Simulation summary

SevenNet-l3i5 (machine-learned potential) run on monoclinic BiZnS2Cl (No. 12) finished: K0 = 38 GPa